Computed values

crystal & case & theory & remark & quadrupole coupling C_Q of ⁷¹Ga [MHz] \\
\hline
non-crystalline InGaZnO$_4$ & Ga atom (bonded to 4 O; to 5 O without the defect; 2.29 Å from the defect) at an O vacancy (charge +2; the missing O was bonded to 1 In, 1 Ga and 1 Zn; nearest metals In at 2.1 Å, Ga at 2.3 Å, Zn at 2.4 Å, In at 3.0 Å and In at 3.4 Å) & HSE06 on r2SCAN geometries & such values missed their lab check; a learned potential made the glass & 27.6 \\